First-principles data

## the reaction hfac* + H2O* → Hhfac* + OH* on Rh(100), Hhfac: hexafluoroacetylacetone (enol), hfac: hexafluoroacetylacetonate
r²SCAN+rVV10//rev-vdW-DF2 results
remark: the same calculation in rev-vdW-DF2 missed its lab check; a lower minimum lies just before the saddle
barrier height from the separately adsorbed reactants: 0.02 eV

## the reaction Ir(MeCp)* + O* → Ir(cyclo[C(CH2)CHCHCHCH])* + OH* on Ir(100)
r²SCAN+rVV10//rev-vdW-DF2 results
remark: the same calculation in rev-vdW-DF2 missed its lab check
barrier height from the separately adsorbed reactants: 1.08 eV

## reaction Ru(C2H5)Cp(CO)2* + O* → Ru(cyclo[CCHCHCHCH])(C2H5)(CO)2* + OH* on Ru(0001) precovered with 7.5 O per nm², A = 1.59 nm²
RPBE//rev-vdW-DF2 results
remark: an adsorbed state may be short-lived
barrier height from the separately adsorbed reactants: 1.09 eV

## NH* + O* -> OH* + N* step on the Pt(111) slab
optB88-vdW//rev-vdW-DF2 results
remark: the same calculation in rev-vdW-DF2 missed its lab check
barrier height from the separately adsorbed reactants: 1.59 eV

## reaction ZrBr* + H* → Zr* + HBr* on Al-terminated D023-ZrAl3(110)
optB88-vdW//rev-vdW-DF2 results
remark: the same calculation in rev-vdW-DF2 missed its lab check; a lower minimum lies just before the saddle; the top lies below the separated reactants or products
barrier height from the separately adsorbed reactants: 2.66 eV

## reaction MoO2I2* + Al* → MoO2I* + AlI* on the Mo(111) surface
RPBE//rev-vdW-DF2 results
remark: a bond is so stretched that an adsorbate may be little more than its pieces; the barrier may be far too high, as the path may not begin at the reactant's lowest pose
barrier height from the separately adsorbed reactants: 0.97 eV

## surface reaction Ru(CH3CH(CH2)CH3)F4(ads) + H(ads) → RuF4(ads) + CH3CH(CH3)CH3(ads) on Al/Ru-terminated RuAl(110)
rev-vdW-DF2 results
remark: this method missed its lab check; a much lower path may exist
barrier height from the separately adsorbed reactants: 1.39 eV